DFT results

TaFeCo₂ (P4/mmm, no. 123) | DFT-r2SCAN | crystal density: 11.33 g/cc | ΔE vs. competing phases: 53 meV per atom | E_coh per atom: 5.68 eV/atom | density of states at the Fermi level: 0.43 per eV per atom